Calculated properties

An O atom (bonded to 1 H at 0.98 Å, 1 Si at 1.70 Å and 1 Hf at 2.19 Å; bonded to the added H; 2.3 Å into the amorphous SiO2 from the SiO2/HfO2 interface nearest the channel's lower face) at interstitial H (charge +1; 2.8 Å into the amorphous SiO2 from the SiO2/HfO2 interface nearest the channel's lower face) in a stack of HfO2/SiO2 on Si0.75Ge0.25(001) strained to Si was studied in r²SCAN ΔSCF on HSE06 geometries (remark: atoms' shifts narrowly missed their lab check; one small model of the interface; the alloy is an ordered stand-in), where its O 1s core-level shift (CLS) referenced to the mean binding energy within the a-SiO2 on the channel's upper side in the absence of the defect equals 1.60 eV. An O atom (bonded to H and C, and to Al of the surface; donating an H bond to F) of intact adsorbed acetylacetone (enol) on AlN (0001) face with adsorbed fluorine (F/top-layer Al atomic ratio = 0.75) (coverage 1.00 × 10¹⁴ cm⁻²) was studied in r²SCAN ΔSCF on r²SCAN+rVV10 geometries (remark: not checked against measurements; the slab has an unscreened polarization field; a bond of the surface opens), where its ΔEB O 1s vs. gas-phase Hacac O bonded to H and C equals 1.84 eV, its initial-state part of the O 1s shift (relative to O bonded to H and C in gaseous Hacac) equals 3.12 eV and its final-state (screening) part of the O 1s shift (relative to O bonded to H and C in gaseous Hacac) equals -1.28 eV.